Computed values

B interstitial at the Σ3 (111)[1-10] symmetric tilt grain boundary in CsCl-type RhAl, 1 solute atom per 0.61 nm² / r²SCAN (remark: not checked against measurements) / ΔE_seg for the preferred segregation site, vs an interstitial site in bulk RhAl (<0 = bound) -3.38 eV